First-principles data

Formula & System & Theory & Intrinsic atomic orbital charge on Pb [e] & Intrinsic atomic orbital charge on the H2PO4 ligand [e] & Mean intrinsic atomic orbital charge per water ligand [e] & Intrinsic atomic orbital charge on the most positive H [e] \\
\hline
[Pb(H$_2$PO$_4$)(H$_2$O)$_4$]⁺(aq) & roughly square pyramidal, singlet, ligand bound by 1 phosphoryl O, protonated at phosphoryl O ×2; ligand, in any protonation state: phosphate & ωB97M-V/SMD//B3LYP-D4 with no outer waters & 1.34 & -0.67 & 0.08 & 0.438 \\